When interstitial H in YCo2Al [Pmma] is calculated with DFT-r2SCAN, the E<sub>bind</sub> (single H interstitial) is 0.26 eV, the volume change on inserting one H atom is 1.6 Å³, the change in total magnetization of the cell upon insertion of one H atom is -1.47 μ_B and the drop in the cell's total magnetization with one H atom added is 1.47 μ_B.

We ran DFT-r2SCAN on interstitial H in NiCu3Al4 [R-3m] and found that its E<sub>bind</sub> (single H interstitial) is -0.92 eV, its volume change on inserting one H atom is 7.1 Å³ and its change in total magnetization of the cell upon insertion of one H atom is 0.00 μ_B.

When a H interstitial in La<sub>2</sub>MgGeO<sub>6</sub> [R-3, rhombohedral] is calculated with DFT-r2SCAN, the E<sub>bind</sub> (single H interstitial) is -3.16 eV, the volume change on inserting one H atom is 6.3 Å³ and the change in total magnetization of the cell upon insertion of one H atom is 1 μ_B.

We ran DFT-r2SCAN on a H interstitial in Y-Ni compound Y<sub>3</sub>Ni [Pnma, orthorhombic] and found that its E<sub>bind</sub> (single H interstitial) is 0.98 eV, its volume change on inserting one H atom is 2.0 Å³ and its change in total magnetization of the cell upon insertion of one H atom is -1.04 μ_B.

When interstitial H in Zr2InSn3 [C2] is calculated with DFT-r2SCAN, the E<sub>bind</sub> (single H interstitial) is 0.10 eV, the volume change on inserting one H atom is 2.8 Å³ and the change in total magnetization of the cell upon insertion of one H atom is 0.00 μ_B.

We ran r2SCAN+rVV10 on a H interstitial in zinc-blende ZnPo and found that its E<sub>bind</sub> (single H interstitial) is -1.78 eV, its volume change on inserting one H atom is 17.9 Å³ and its change in total magnetization of the cell upon insertion of one H atom is 0.00 μ_B.

When a H interstitial in antiperovskite Sc<sub>3</sub>InN is calculated with DFT-r2SCAN, the E<sub>bind</sub> (single H interstitial) is -0.30 eV, the volume change on inserting one H atom is 1.0 Å³ and the change in total magnetization of the cell upon insertion of one H atom is 0.00 μ_B.

When a H interstitial in ThOs<sub>2</sub>SiC [Cmcm, orthorhombic] is calculated with SCAN (remark: in a cell of 20 atoms), the E<sub>bind</sub> (single H interstitial) is -0.63 eV and the volume change on inserting one H atom is 2.7 Å³.

When a H interstitial in SrBi<sub>4</sub>Te<sub>4</sub> (strontium bismuth telluride) [P-3m1, trigonal] is calculated with r2SCAN+rVV10 (remark: may include the filling of a band), the E<sub>bind</sub> (single H interstitial) is -0.98 eV.

When a H interstitial in Be<sub>3</sub>AlN<sub>3</sub> (beryllium aluminum nitride) [R3m, rhombohedral] is calculated with DFT-r2SCAN (remark: in a cell of 28 atoms), the E<sub>bind</sub> (single H interstitial) is -2.89 eV and the volume change on inserting one H atom is 6.6 Å³.

When a H interstitial in orthorhombic NiGe [Pnma, orthorhombic] is calculated with DFT-r2SCAN, the E<sub>bind</sub> (single H interstitial) is -0.96 eV, the volume change on inserting one H atom is 3.3 Å³ and the change in total magnetization of the cell upon insertion of one H atom is 0.00 μ_B.

When interstitial H in Pt2SnSb [P-6m2] is calculated with DFT-r2SCAN, the E<sub>bind</sub> (single H interstitial) is -1.02 eV, the volume change on inserting one H atom is 8.8 Å³ and the change in total magnetization of the cell upon insertion of one H atom is 0.00 μ_B.

We ran DFT-r2SCAN on a H interstitial in Y-Pd-Ga compound Y<sub>2</sub>PdGa [Imma, orthorhombic] and found that its E<sub>bind</sub> (single H interstitial) is 0.66 eV, its volume change on inserting one H atom is 0.2 Å³ and its change in total magnetization of the cell upon insertion of one H atom is 0.00 μ_B.

When a H interstitial in Hf-In-Sn compound Hf<sub>2</sub>In<sub>4</sub>Sn [P4/mbm, tetragonal] is calculated with DFT-PBEsol, the E<sub>bind</sub> (single H interstitial) is -0.10 eV, the volume change on inserting one H atom is 3.9 Å³ and the change in total magnetization of the cell upon insertion of one H atom is 0.00 μ_B.

We ran DFT-r2SCAN on interstitial H in La6Mg23 [Fm-3m] (remark: in a cell of 29 atoms) and found that its E<sub>bind</sub> (single H interstitial) is 0.79 eV and its volume change on inserting one H atom is 0.7 Å³.

We ran DFT-r2SCAN on a H interstitial in CaCu5-type ThFe<sub>5</sub> and found that its E<sub>bind</sub> (single H interstitial) is 0.26 eV, its volume change on inserting one H atom is 2.1 Å³, its change in total magnetization of the cell upon insertion of one H atom is -0.01 μ_B and its drop in the cell's total magnetization with one H atom added is 0.01 μ_B.

When a H interstitial in Ba-Zn-Al compound Ba<sub>6</sub>ZnAl<sub>9</sub> [P3m1, trigonal] is calculated with DFT-r2SCAN, the E<sub>bind</sub> (single H interstitial) is 0.40 eV, the volume change on inserting one H atom is 2.8 Å³ and the change in total magnetization of the cell upon insertion of one H atom is 0.00 μ_B.

When a H interstitial in Ni-Ir-Cu compound Ni<sub>6</sub>IrCu [P4/nmm, tetragonal] is calculated with DFT-r2SCAN, the E<sub>bind</sub> (single H interstitial) is -0.03 eV, the volume change on inserting one H atom is 2.0 Å³, the change in total magnetization of the cell upon insertion of one H atom is -0.50 μ_B and the drop in the cell's total magnetization with one H atom added is 0.50 μ_B.

We ran DFT-r2SCAN on a H interstitial in GaAl<sub>2</sub>P<sub>3</sub> (gallium aluminum phosphide) [Cmc2<sub>1</sub>, orthorhombic] (remark: may include the filling of a band) and found that its E<sub>bind</sub> (single H interstitial) is -2.03 eV.

When a H interstitial in NaCl-type ZrP is calculated with r2SCAN+rVV10, the E<sub>bind</sub> (single H interstitial) is -1.23 eV, the volume change on inserting one H atom is 2.9 Å³ and the change in total magnetization of the cell upon insertion of one H atom is 0.00 μ_B.

When a H interstitial in Mg<sub>3</sub>Ga<sub>10</sub>As<sub>12</sub> (magnesium gallium arsenide) [P3m1, trigonal] is calculated with DFT-r2SCAN, the E<sub>bind</sub> (single H interstitial) is -0.87 eV, the volume change on inserting one H atom is -7.3 Å³ and the change in total magnetization of the cell upon insertion of one H atom is 0.00 μ_B.

We ran DFT-r2SCAN on a H interstitial in Mg<sub>11</sub>Zn<sub>4</sub>VS<sub>16</sub> (magnesium zinc vanadium sulfide) [I4/mmm, tetragonal] and found that its E<sub>bind</sub> (single H interstitial) is -1.36 eV, its volume change on inserting one H atom is 9.0 Å³ and its change in total magnetization of the cell upon insertion of one H atom is -0.96 μ_B.

We ran DFT-r2SCAN on interstitial H in Dy2Si9B36C [Cm] (remark: 4f moments left out) and found that its E<sub>bind</sub> (single H interstitial) is -1.22 eV, its volume change on inserting one H atom is 4.3 Å³ and its change in total magnetization of the cell upon insertion of one H atom is 0.00 μ_B.

We ran DFT-r2SCAN on a H interstitial in Tc<sub>2</sub>AlGe<sub>3</sub> (technetium aluminum germanide) [Amm2, orthorhombic] and found that its E<sub>bind</sub> (single H interstitial) is -1.32 eV, its volume change on inserting one H atom is 4.6 Å³ and its change in total magnetization of the cell upon insertion of one H atom is 0.00 μ_B.

We ran DFT-r2SCAN on a H interstitial in TiCu<sub>2</sub>Si<sub>2</sub> (titanium copper silicide) [I4/mmm, tetragonal] and found that its E<sub>bind</sub> (single H interstitial) is -1.39 eV, its volume change on inserting one H atom is 2.9 Å³ and its change in total magnetization of the cell upon insertion of one H atom is 0.00 μ_B.

We ran DFT-r2SCAN on a H interstitial in Nb<sub>2</sub>Mo<sub>2</sub>C<sub>3</sub> (niobium molybdenum carbide) [C2/m, monoclinic] and found that its E<sub>bind</sub> (single H interstitial) is 0.01 eV, its volume change on inserting one H atom is 0.7 Å³ and its change in total magnetization of the cell upon insertion of one H atom is 0.00 μ_B.

When interstitial H in ScNiB4 [Pbam] is calculated with DFT-r2SCAN, the E<sub>bind</sub> (single H interstitial) is -1.11 eV, the volume change on inserting one H atom is 2.2 Å³ and the change in total magnetization of the cell upon insertion of one H atom is 0.00 μ_B.

We ran DFT-r2SCAN on a H interstitial in Pt<sub>3</sub>Ga<sub>3</sub>Ge<sub>4</sub> (platinum gallium germanide) [Im-3m, cubic] and found that its E<sub>bind</sub> (single H interstitial) is -1.03 eV, its volume change on inserting one H atom is 5.5 Å³ and its change in total magnetization of the cell upon insertion of one H atom is 0.00 μ_B.

We ran DFT-r2SCAN on interstitial H in GaAlN2 [Pna21] (remark: in a cell of 32 atoms) and found that its E<sub>bind</sub> (single H interstitial) is -2.85 eV and its volume change on inserting one H atom is 8.5 Å³.

When a H interstitial in W<sub>2</sub>Re<sub>2</sub>AlSi<sub>7</sub> (tungsten rhenium aluminum silicide) [Imm2, orthorhombic] is calculated with DFT-r2SCAN, the E<sub>bind</sub> (single H interstitial) is -1.91 eV, the volume change on inserting one H atom is 3.6 Å³ and the change in total magnetization of the cell upon insertion of one H atom is 0.00 μ_B.

We ran DFT-r2SCAN on a H interstitial in Mn-Rh-Bi compound Mn<sub>2</sub>Rh<sub>3</sub>Bi [P4/nmm, tetragonal] and found that its E<sub>bind</sub> (single H interstitial) is -0.31 eV, its volume change on inserting one H atom is 4.8 Å³, its change in total magnetization of the cell upon insertion of one H atom is 0.80 μ_B and its drop in the cell's total magnetization with one H atom added is -0.80 μ_B.

We ran DFT-r2SCAN on a H interstitial in PdSnTe (palladium tin telluride) [P2<sub>1</sub>3, cubic] and found that its E<sub>bind</sub> (single H interstitial) is -0.28 eV, its volume change on inserting one H atom is 4.1 Å³ and its change in total magnetization of the cell upon insertion of one H atom is 0.00 μ_B.